DFT results

LaCu4AsP2 in P4/nmm, neutral Cu interstitial, 32-atom cell by r2SCAN+D3(BJ)-ATM => density of states within about 0.4 eV of the Fermi level 0.144 states/eV per atom
LaGa3 in P63/mmc, neutral Ga vacancy, 24-atom cell by DFT-PBEsol => density of states within about 0.4 eV of the Fermi level 0.417 states/eV per atom
IrPt3Si4 in No. 6, Ag on the Pt site (site 3 of 3), 16.7% Ag doping by DFT-PBEsol => density of states within about 0.4 eV of the Fermi level 0.236 states/eV per atom
Ta3Nb5 in P4/mmm, neutral Ta vacancy (site 2 of 2), 32-atom cell by HSE12s => density of states within about 0.4 eV of the Fermi level 1.182 states/eV per atom
WPt4Cu3 in No. 12 by rev-vdW-DF2 => density of states within about 0.4 eV of the Fermi level 0.556 states/eV per atom
FeAg3C6N6 in P-31m, B substituting for C, 1 in 12 by DFT-r2SCAN => density of states within about 0.4 eV of the Fermi level 0.161 states/eV per atom, spin polarisation near the Fermi level -33.33 %, net spin moment of the cell 1 μB, largest spin moment on one atom 0.817 μB
W4Mn5Cr3Ge2Si2 in No. 42 by HSEsol => density of states within about 0.4 eV of the Fermi level 0.497 states/eV per atom
Cu9Zn2Ge in No. 123, Al on the Zn site, 1/8 substitution by r2SCAN+D3(BJ)-ATM => density of states within about 0.4 eV of the Fermi level 0.273 states/eV per atom
Ca2IrNi4Sb3 in C222, Fe substituting for Ni (site 3 of 3), 1 in 12 by r2SCAN+rVV10 => density of states within about 0.4 eV of the Fermi level 0.699 states/eV per atom, spin polarisation near the Fermi level -5.64 %, net spin moment of the cell 5.353 μB, largest spin moment on one atom 2.753 μB
Ta2RuRhGaAl in No. 38 by r2SCAN+SOC => density of states within about 0.4 eV of the Fermi level 0.426 states/eV per atom
HfAs in No. 160, neutral As vacancy defect (site 2 of 2), simulation box of 28 atoms by DFT-r2SCAN => density of states within about 0.4 eV of the Fermi level 0.336 states/eV per atom
ZrNb2Si2C5 in No. 156 by DFT-HSE06 => density of states within about 0.4 eV of the Fermi level 0.229 states/eV per atom
Ti2Sn in No. 194, Al on the Sn site, 1/12 substitution by rMS-RPBEl (remark: doubtful: the average over energy may be far from the value at the Fermi level itself, and can even change the other way) => density of states within about 0.4 eV of the Fermi level 0.858 states/eV per atom
NbSn4S8Se2 in No. 164, Cl on the Se site, 1/6 substitution by HSE06+D3(BJ) => density of states within about 0.4 eV of the Fermi level 0.189 states/eV per atom
TiNi4Au in No. 216, neutral Ni vacancy defect, simulation box of 24 atoms by DFT-HSE06 => density of states within about 0.4 eV of the Fermi level 0.486 states/eV per atom
MoWCoNi2Si4 in Cm by LAK => density of states within about 0.4 eV of the Fermi level 0.435 states/eV per atom
Ca2Cu3ZnGe4 in No. 115, neutral Ge vacancy defect (site 3 of 3), simulation box of 30 atoms by r2SCAN+D3(BJ) => density of states within about 0.4 eV of the Fermi level 0.363 states/eV per atom
Ga6Al2N7P in No. 156, As on the N site (site 3 of 7), 14.3% As doping by DFT-HSE06 => density of states within about 0.4 eV of the Fermi level 0.047 states/eV per atom
Zr2InGa2 in No. 127, Ge on the Ga site, 1/12 substitution by DFT (LDA) => density of states within about 0.4 eV of the Fermi level 0.526 states/eV per atom
Pb4Zn3SnSe4Te4 in No. 12 by DFT-PBEsol => density of states within about 0.4 eV of the Fermi level 0.178 states/eV per atom
Pu3Al in P4mm, Sn substituting for Al, 1 in 8 by DFT-r2SCAN => density of states within about 0.4 eV of the Fermi level 1.519 states/eV per atom, spin polarisation near the Fermi level 1.21 %, net spin moment of the cell 0.371 μB, largest spin moment on one atom 4.601 μB
hexagonal VB2 by DFT-PBEsol => density of states within about 0.4 eV of the Fermi level 0.386 states/eV per atom
Zr4N5 in C2/m, neutral Zr vacancy (site 1 of 2), 27-atom cell by DFT-PBEsol => density of states within about 0.4 eV of the Fermi level 0.365 states/eV per atom
LaZnIn in No. 186, Cd on the Zn site, 1/8 substitution by HSEsol => density of states within about 0.4 eV of the Fermi level 0.181 states/eV per atom